{"formula": "Pd3Bi2P", "sg": "Cmc2_1", "xc": "r2SCAN meta-GGA", "E_form [eV atom⁻¹]": -0.32}
{"formula": "Sr2PtN2", "sg": "I4/mmm", "xc": "r2SCAN meta-GGA", "E_form [eV atom⁻¹]": -0.76}
{"formula": "In5As3S3", "sg": "Pmm2", "xc": "r2SCAN+rVV10", "E_form [eV atom⁻¹]": -0.49}
{"formula": "NbCd8GaSn4Ge2P16", "sg": "I-4", "case": "NSP calculation", "xc": "r2SCANh", "E_form [eV atom⁻¹]": -0.20}
{"formula": "ZnPbBiSb", "sg": "R3m", "xc": "r2SCAN+rVV10", "E_form [eV atom⁻¹]": 0.10}
{"formula": "Li24Nb7VO32", "sg": "R3m", "xc": "r2SCAN meta-GGA", "E_form [eV atom⁻¹]": -2.61}
{"formula": "Ag32RhSn7Se32", "sg": "Cm", "xc": "r2SCAN+rVV10", "E_form [eV atom⁻¹]": -0.18}
{"formula": "Mg2VO4Br", "sg": "Pbcm", "xc": "r2SCAN meta-GGA", "E_form [eV atom⁻¹]": -2.59}
{"formula": "nickel orthosilicate (Ni2SiO4)", "sg": "Fd-3m", "xc": "r2SCAN+U+rVV10", "E_form [eV atom⁻¹]": -2.04, "measured": "formation enthalpy = -328 kcal/mol (spinel, 298 K)"}
{"formula": "Pr15ScI16O80", "sg": "C2", "xc": "r2SCAN meta-GGA", "E_form [eV atom⁻¹]": -1.55}
{"formula": "CuBeGaTe3", "sg": "Cm", "xc": "r2SCAN meta-GGA", "E_form [eV atom⁻¹]": -0.36}
{"formula": "cubic perovskite BaMoO3", "xc": "r2SCAN meta-GGA", "E_form [eV atom⁻¹]": -2.65, "measured": "formation enthalpy = -1234 kJ/mol, or -2.558 eV/atom"}
{"formula": "Cs2HgTe", "sg": "Fm-3m", "xc": "r2SCAN meta-GGA", "E_form [eV atom⁻¹]": -0.93}
{"formula": "GdCrTeO6", "sg": "P-31c", "xc": "r2SCAN+U", "E_form [eV atom⁻¹]": -2.38}
{"formula": "Sb8Se3", "sg": "R-3m", "xc": "r2SCAN+D4", "E_form [eV atom⁻¹]": -0.11}
{"formula": "Zr8Si7O28(SeO4)", "sg": "I-4", "case": "NSP calculation", "xc": "PBE0", "E_form [eV atom⁻¹]": -3.02}
{"formula": "zinc-blende ZnS", "sg": "F-43m", "xc": "r2SCAN+rVV10", "E_form [eV atom⁻¹]": -0.98, "measured": "formation enthalpy = -204.1 kJ/mol (sphalerite)"}
{"formula": "MgRh2Te4", "sg": "C2/m", "xc": "r2SCAN meta-GGA", "E_form [eV atom⁻¹]": -0.44}
{"formula": "In2SbP", "sg": "P-4m2", "xc": "HSE06 hybrid DFT", "E_form [eV atom⁻¹]": -0.23}
{"formula": "Ag2HgGeSe2S2", "sg": "Pc", "xc": "r2SCAN meta-GGA", "E_form [eV atom⁻¹]": -0.28}
{"formula": "Cu2ZnSnTe2Se2", "sg": "P1", "case": "NSP calculation", "xc": "r2SCAN+rVV10", "E_form [eV atom⁻¹]": -0.35}
{"formula": "Hf4BN3", "sg": "Pm-3m", "xc": "DFT (PBEsol)", "E_form [eV atom⁻¹]": -1.63}
{"formula": "La3NiGa", "sg": "C2/m", "xc": "r2SCAN meta-GGA", "E_form [eV atom⁻¹]": -0.38}
{"formula": "BaMg4Si2", "sg": "P42/mnm", "xc": "r2SCAN meta-GGA", "E_form [eV atom⁻¹]": -0.25}
{"formula": "ordered ZnSe0.2S0.8", "sg": "I-4", "xc": "r2SCAN+rVV10", "E_form [eV atom⁻¹]": -0.94}
{"formula": "Zn4BeS5", "sg": "I-4", "xc": "r2SCAN+rVV10", "E_form [eV atom⁻¹]": -1.02}
{"formula": "LaScSi3", "sg": "Cmcm", "xc": "r2SCAN+rVV10", "E_form [eV atom⁻¹]": -0.74}
{"formula": "Nb4O5", "sg": "P4_2/nmc", "xc": "r2SCAN meta-GGA", "E_form [eV atom⁻¹]": -2.42}
{"formula": "Y2AlTe", "sg": "R-3m", "xc": "r2SCAN meta-GGA", "E_form [eV atom⁻¹]": -0.92}
{"formula": "BeSnSb2", "sg": "I-42d", "xc": "r2SCAN+rVV10", "E_form [eV atom⁻¹]": -0.03}
{"formula": "Sr3IrZn3", "sg": "Cmcm", "xc": "r2SCAN+rVV10", "E_form [eV atom⁻¹]": -0.23}
{"formula": "Sc6Ga3O2", "sg": "I4/mmm", "xc": "r2SCAN+rVV10", "E_form [eV atom⁻¹]": -1.56}